DFT results

Crystal  Space group  Case  Method  Remark  Result  experiment
Ca<sub>3</sub>InP<sub>3</sub>  Pnma  Ca on the In site (Ca<sub>In</sub>)  r2SCAN with HSE06 band edges  further charges may be stable  transition level ε(0/1-) measured from the VBM 0.08 eV; transition level ε(0/1-) measured down from the CBM 1.59 eV  -
GeNb<sub>2</sub>O<sub>6</sub>  Cc  Ga incorporated on the Ge sublattice (Ga<sub>Ge</sub>)  DFT-HSE06  -  transition level ε(1+/0) measured from the VBM 1.71 eV; transition level ε(1+/0) measured down from the CBM 0.98 eV; transition level ε(0/1-) measured from the VBM 1.86 eV; transition level ε(0/1-) measured down from the CBM 0.83 eV  -
Mg3Al14O24  Cm  O vacancy, site 2a at 0.27 0 0.63  r2SCAN with HSE06 band edges  further charges may be stable  transition level ε(2+/1+) measured from the VBM 2.89 eV; transition level ε(2+/1+) measured down from the CBM 3.54 eV; transition level ε(1+/0) measured from the VBM 3.81 eV; transition level ε(1+/0) measured down from the CBM 2.63 eV  -
dimagnesium silicide  Fm-3m  Li at an interstitial site (Li<sub>i</sub>)  r2SCAN with HSE06 band edges  -  transition level ε(1+/0) measured from the VBM 0.55 eV; transition level ε(1+/0) measured down from the CBM 0.01 eV  -
scandium orthovanadate  Cmcm  O vacancy (Vac<sub>O</sub>), 8f (0, 0.24, 0.04)  r2SCAN with HSE06 band edges  further charges may be stable  transition level ε(2+/1+) measured from the VBM 2.25 eV; transition level ε(2+/1+) measured down from the CBM 2.37 eV; transition level ε(1+/0) measured from the VBM 3.68 eV; transition level ε(1+/0) measured down from the CBM 0.95 eV  -
Zn2As2O7  C2/c  Si on As's site, site 8f at 0.24 0.02 0.54  DFT-HSE06  further charges may be stable  transition level ε(0/1-) measured from the VBM 0.87 eV; transition level ε(0/1-) measured down from the CBM 3.33 eV  -
dibarium magnesium disilicate  P-42<sub>1</sub>m  Al incorporated on the Si sublattice (Al<sub>Si</sub>)  DFT-HSE06  further charges may be stable  transition level ε(1+/0) measured from the VBM 0.82 eV; transition level ε(1+/0) measured down from the CBM 5.44 eV; transition level ε(0/1-) measured from the VBM 1.13 eV; transition level ε(0/1-) measured down from the CBM 5.14 eV  -
zircon-type hafnium orthosilicate  -  N–Ti complex (N<sub>O</sub>–Ti<sub>Hf</sub>)  DFT-HSE06  -  transition level ε(0/1-) measured from the VBM 2.22 eV; transition level ε(0/1-) measured down from the CBM 5.02 eV; transition level ε(1-/2-) measured from the VBM 4.85 eV; transition level ε(1-/2-) measured down from the CBM 2.39 eV; transition level ε(2-/3-) measured from the VBM 7.08 eV; transition level ε(2-/3-) measured down from the CBM 0.16 eV  -
Rb6InP3S14  C2/c  As on S's site, site 8f at 0.13 0.39 0.24  r2SCAN+rVV10 with HSE06 band edges  -  transition level ε(1+/0) measured from the VBM 0.67 eV; transition level ε(1+/0) measured down from the CBM 2.39 eV; transition level ε(0/1-) measured from the VBM 1.80 eV; transition level ε(0/1-) measured down from the CBM 1.26 eV  -
monoclinic zirconium oxide  P2<sub>1</sub>/c  F–vacancy complex (F<sub>O</sub>–V<sub>O</sub>)  PBE0  at or just beyond a band edge in HSE06  transition level ε(1-/2-) measured from the VBM 5.64 eV; transition level ε(1-/2-) measured down from the CBM 0.33 eV  -
baddeleyite-type hafnium dioxide  -  N–Si complex (N<sub>O</sub>–Si<sub>Hf</sub>)  DFT-r2SCAN  N_O–Si_Hf(+4) has rearranged away from the named sites  transition level ε(4+/3+) measured from the VBM 0.26 eV  -
Ga<sub>2</sub>GeSe  I-42d  N incorporated on the Se sublattice (N<sub>Se</sub>)  r2SCAN with HSE06 band edges  -  transition level ε(0/1-) measured from the VBM 0.03 eV; transition level ε(0/1-) measured down from the CBM 1.17 eV  -
BaMg<sub>5</sub>As<sub>4</sub>  P-3m1  Ba self-interstitial (Ba<sub>i</sub>)  DFT-HSE06  further charges may be stable  transition level ε(2+/1+) measured from the VBM 1.32 eV; transition level ε(2+/1+) measured down from the CBM 0.06 eV; transition level ε(1+/0) measured from the VBM 1.37 eV; transition level ε(1+/0) measured down from the CBM 0.02 eV  -
AgBi<sub>3</sub>O<sub>2</sub>(PO<sub>4</sub>)<sub>2</sub>  P1  Ag self-interstitial (Ag<sub>i</sub>)  DFT-HSE06  -  transition level ε(1+/0) measured from the VBM 2.43 eV; transition level ε(1+/0) measured down from the CBM 1.29 eV; transition level ε(0/1-) measured from the VBM 2.48 eV; transition level ε(0/1-) measured down from the CBM 1.24 eV  -
4H-carborundum  -  Be incorporated on the Si sublattice (Be<sub>Si</sub>)  DFT-HSE06  -  transition level ε(0/1-) measured from the VBM 0.35 eV; transition level ε(0/1-) measured down from the CBM 2.79 eV; transition level ε(1-/2-) measured from the VBM 1.13 eV; transition level ε(1-/2-) measured down from the CBM 2.01 eV  SiC (6H, P63mc): defect level above the valence band = 320 meV (for Be, 280 to 420 K, acceptor, photoluminescence); SiC (phase not stated): defect level above the valence band = 0.42 eV (for Be, acceptor, first of two levels, simplified model analysis, Hall measurements), defect level above the valence band = 0.6 eV (for Be, acceptor, second of two levels, simplified model analysis, Hall measurements), defect level above the valence band = 0.62 eV (for Be, acceptor, second of two levels, thermal activation energy at low concentration)
Ge<sub>7</sub>Si<sub>9</sub>  Pm  Si vacancy (V<sub>Si</sub>), Wyckoff position 1a (0.13, 0, 0.12)  DFT-HSE06  further charges may be stable  transition level ε(1-/2-) measured from the VBM 0.78 eV; transition level ε(1-/2-) measured down from the CBM 0.21 eV  -
Cu2CdSiSe4  Pmn21  Al on Si's site  r2SCAN with HSE06 band edges  -  transition level ε(0/1-) measured from the VBM 0.07 eV; transition level ε(0/1-) measured down from the CBM 1.50 eV  -
diamond cubic Si  Fd-3m  S on Si's site next to S on Si's site  DFT-HSE06  -  transition level ε(2+/1+) measured from the VBM 0.78 eV; transition level ε(2+/1+) measured down from the CBM 0.36 eV; transition level ε(1+/0) measured from the VBM 1.02 eV; transition level ε(1+/0) measured down from the CBM 0.12 eV  -
YSbSe3  P21/m  Sb on Se's site, site 2e at 0.42 0.25 0.34  DD-RSH-CAM  -  transition level ε(1+/0) measured from the VBM 0.05 eV; transition level ε(1+/0) measured down from the CBM 1.41 eV; transition level ε(0/1-) measured from the VBM 0.48 eV; transition level ε(0/1-) measured down from the CBM 0.97 eV  -
AgIn<sub>2</sub>PSe<sub>2</sub>  I-4m2  Mg incorporated on the In sublattice (Mg<sub>In</sub>)  DFT-HSE06  -  transition level ε(0/1-) measured from the VBM 0.06 eV; transition level ε(0/1-) measured down from the CBM 0.80 eV  -
Rb<sub>2</sub>Hg<sub>3</sub>S<sub>4</sub>  Ibam  Ba incorporated on the Rb sublattice (Ba<sub>Rb</sub>)  DFT-HSE06  -  transition level ε(1+/1-) measured from the VBM 2.38 eV; transition level ε(1+/1-) measured down from the CBM 0.35 eV  -
Rh2O3(II)-type indium sesquioxide  -  F incorporated on the O sublattice (F<sub>O</sub>), 4c site (0, 0.96, 0.25)  r2SCAN with HSE06 band edges  Its formation energy is below zero at every Fermi level, so either the crystal takes up this defect in bulk, or a competing phase that would limit it isn't listed  transition level ε(1+/0) measured from the VBM 2.46 eV; transition level ε(1+/0) measured down from the CBM 0.01 eV  -
Bi<sub>2</sub>O<sub>2</sub>(SO<sub>4</sub>)  C2/c  O vacancy (V<sub>O</sub>), 8f (0.25, 0.47, 0.62)  DD-RSH-CAM  further charges may be stable  transition level ε(2+/0) measured from the VBM 3.06 eV; transition level ε(2+/0) measured down from the CBM 1.74 eV  -
BaAl<sub>2</sub>Te<sub>4</sub>  P4/nbm  Ba vacancy (V<sub>Ba</sub>)  r2SCAN+rVV10 with HSE06 band edges  -  transition level ε(1-/2-) measured from the VBM 0.71 eV; transition level ε(1-/2-) measured down from the CBM 1.55 eV  -
Al<sub>2</sub>BiSb  I-42d  O incorporated on the Sb sublattice (O<sub>Sb</sub>)  DFT-HSE06  -  transition level ε(1+/1-) measured from the VBM 0.54 eV; transition level ε(1+/1-) measured down from the CBM 0.72 eV  -
MgCd<sub>3</sub>O<sub>4</sub>  P-43m  Ni incorporated on the Mg sublattice (Ni<sub>Mg</sub>)  r2SCAN with HSE06 band edges  further charges may be stable  transition level ε(1+/0) measured from the VBM 1.80 eV; transition level ε(1+/0) measured down from the CBM 0.03 eV  -
Cd4Te3Se  R3m  In on Cd's site, site 3a at 0 0 0.74  DFT-HSE06  -  transition level ε(1+/0) measured from the VBM 1.18 eV; transition level ε(1+/0) measured down from the CBM 0.01 eV  -
BaNb2O6  Pbam  Ba vacancy  DFT-HSE06  -  transition level ε(2+/1+) measured from the VBM 0.68 eV; transition level ε(2+/1+) measured down from the CBM 3.40 eV  -
BaAgSb  P6<sub>3</sub>/mmc  Ag self-interstitial (Ag<sub>i</sub>)  r2SCAN+rVV10 with HSE06 band edges  -  transition level ε(1+/1-) measured from the VBM 0.35 eV; transition level ε(1+/1-) measured down from the CBM 0.15 eV  -
BaSc<sub>2</sub>Si<sub>3</sub>O<sub>10</sub>  P2<sub>1</sub>/m  Si on the Sc site (Si<sub>Sc</sub>)  DFT-HSE06  -  transition level ε(1+/1-) measured from the VBM 4.68 eV; transition level ε(1+/1-) measured down from the CBM 2.16 eV  -
Bi2MgO6  P42/mnm  Mg vacancy  DFT-HSE06  further charges may be stable  transition level ε(2+/1+) measured from the VBM 0.96 eV; transition level ε(2+/1+) measured down from the CBM 0.07 eV  -
Ag<sub>3</sub>NbS<sub>4</sub>  P-43m  P incorporated on the S sublattice (P<sub>S</sub>)  r2SCAN+rVV10 with HSE06 band edges  -  transition level ε(0/1-) measured from the VBM 1.01 eV; transition level ε(0/1-) measured down from the CBM 1.54 eV  -